Simulation summary

At the optB88-vdW//r2SCAN+rVV10 level, the reaction HfCp(NMe2)3 → C11H22HfN3* + H* (by C-H scission; HfCp(NMe2)3 = (cyclopentadienyl)tris(dimethylamido)hafnium) at a full inhibitor layer of 2,2,6,6-tetramethyl-3,5-heptanedione (enol) (bound by Hthd → C11H19O2* + ½ H2; 1.3 per nm²), less one molecule per cell, on bare Cu(111) (1.48 nm² cell) (remark: not checked against measurements; a product has no bond to the surface, and might desorb; the inhibitors move aside, over an unknown barrier) shows a reaction energy from the separated reactants to the adsorbed products of -1.03 eV.

According to r2SCAN meta-GGA, a Ga atom (bonded to 4 O; 2.88 Å from the defect) at interstitial H (charge +1; as a hydroxyl; nearest metals In at 2.3 Å, Ga at 2.4 Å, In at 2.5 Å, Ga at 2.6 Å and Ga at 2.9 Å) in amorphous InGaZnO4 (remark: not checked against measurements; a learned potential made the glass; without the cell's charged background, about 0.2 eV higher per unit of positive charge; with the core hole its sign may differ) has an initial-state contribution to the Ga 1s binding energy shift from the average over Ga atoms in the defect-free film of -0.05 eV and a Ga 1s BE shift (initial state only, same atom, defective minus pristine) of 0.12 eV.

According to optB88-vdW//rev-vdW-DF2, the fragmentation of adsorbed Si3H8 into adsorbed SiH3SiH2SiH2 and one hydrogen adatom on the Si-terminated (112) face of tetragonal MoSi2 with silicon predeposited at an areal density of 16.9 atoms/nm² (simulation cell of 1.24 nm² in the surface plane) (remark: the same calculation in rev-vdW-DF2 missed its lab check on clean surfaces' barriers; the surface itself rearranges; the layer rearranges into a lower form than its reference; the layer has a lower arrangement that the search missed; counts from the reactant's rearranged layer) has a transition-state energy relative to the adsorbed reactant of 0.55 eV and a reverse activation barrier from the separately adsorbed products of 1.83 eV.

At the r2SCAN on HSE06 geometries level, a Fe–B defect pair (Fe_i–B_Si) in Si (charge +1, spin 2, about Cs symmetry, nucleus: Si with 4 Si at 2.37 to 2.45 Å and 1 Fe at 2.49 Å, 2.49 Å from the atom with the most spin) shows an atomic spin population (Voronoi partitioning) of 0.074 electrons.

At the r2SCAN meta-GGA level, an In atom (neighbours O at 2.11, 2.13, 2.20, 2.33 and 2.34 Å; H at 1.81 Å; nearest metal Ga at 2.97 Å; 1.81 Å from the defect) at an O vacancy holding two H (charge 0; as two H on metals; the missing O was bonded to 3 In and 1 Zn; nearest metals Zn at 2.1 Å, In at 2.2 Å, In at 2.3 Å, In at 2.5 Å and Zn at 3.1 Å) in amorphous mixed oxide of indium, gallium and zinc in the atomic proportions 4:2:3 (remark: such values missed their lab check, which had only other elements; a learned potential made the glass) shows a ¹¹⁵In NQCC (C_Q) of -284 MHz and an asymmetry η_Q of the quadrupole coupling tensor of 0.87.

According to rev-vdW-DF2//r2SCAN+rVV10, the reaction AlBr2* + F* → Al vacancy + AlFBr2(g) at a top Al atom (originally bonded to 5 F) on amorphous AlF3 (lateral cell area of 1.39 nm²) (remark: not checked against measurements; one site of one small amorphous model) has an E_des of the etch product of 3.33 eV.

At the r2SCAN-D4//ωB97X-D3(BJ) level, the gas-phase dissociative electron attachment e⁻ + Ir(CO)(PMe3) → Ir(PMe3)⁻ + CO (remark: not checked against measurements; includes a large, rough spin-orbit shift; a ground state's spin is unsure) shows a thermodynamic energy threshold E_thr at 0 K of 2.41 eV.

According to r2SCAN meta-GGA, Sn on W's site in amorphous W4N (mean over sites) (remark: not checked against measurements; a learned potential made the glass; only 1 site gave a value; sites were chosen for an easy hop of the host's atom) has an E_m into a neighbouring V_W of 0.50 eV and a vacancy-mechanism activation energy referenced to W self-diffusion, ΔE_m − E_b with E_b positive for attraction of -1.65 eV.